Calculated properties

Within r2SCAN on HSE06 geometries, a complex of manganese on the gallium site and the beryllium interstitial in wurtzite gallium nitride (charge +1, spin 5/2, about Cs symmetry, nucleus: Ga with 4 N at 1.91 to 2.00 Å and 1 Be at 2.61 Å, 3.49 Å from the atom with the most spin, mean of 2 alike) is found to have a ⁶⁹Ga quadrupole coupling constant of 20.9 MHz and a Voronoi atomic spin population ρ of 0.007 electrons.